Calculations on Ni incorporated on the Al sublattice (Ni(Al)) (site 1 of 3) in AgAl5 (space group P-3m1) (1 in 20) with HSE12s (remark: doubtful) yield a density of states within about 0.4 eV of the Fermi level of 0.274 states/eV per atom.
With r²SCAN, we obtain for LiCu3MnSe4 (space group P-43m) a spin polarisation near the Fermi level of 60.31 % and a largest spin moment on one atom of 3.758 μB.
Calculations on Mg incorporated on the Al sublattice (Mg(Al)) (site 2 of 3) in InAl6N7 (space group Imm2) (16.7% Mg) with DD-r2SCANH yield a calculated widest gap near the Fermi level of 2.707 eV and a calculated gap between filled and empty levels of 0.000 eV.
Calculations on HfTi4C2N3 (space group R3m) with r²SCAN yield a density of states within about 0.4 eV of the Fermi level of 0.328 states/eV per atom.
With GGA-PBEsol, we obtain for a neutral Si vacancy (V(Si)) in Cs2SiS3 (space group C2/m) (36-atom cell) a net spin moment of the cell of 2 μB and a largest spin moment on one atom of 0.454 μB.
Calculations on LaYNi7 (space group R3m) with r2SCAN+rVV10 yield a density of states within about 0.4 eV of the Fermi level of 0.836 states/eV per atom, a spin polarisation near the Fermi level of -35.11 % and a largest spin moment on one atom of 0.476 μB.
With PET-OMat-S (machine-learned potential), we obtain for La2Pd2Cu (space group Immm) (remark: without LO-TO splitting) a top optical phonon of 166 cm⁻¹.
With GGA-PBEsol, we obtain for the (100) surface of GaAlAsSb (space group Pmm2) (10.5 Å film) an electron affinity of 4.3 eV.